CuIrO4 (space group Cmmm) | r2SCAN | electronic density of states at the Fermi level N(EF): 0.302 per eV per atom
Mn4FeGa (space group C2/m) | r2SCAN | electronic density of states at the Fermi level N(EF): 0.403 per eV per atom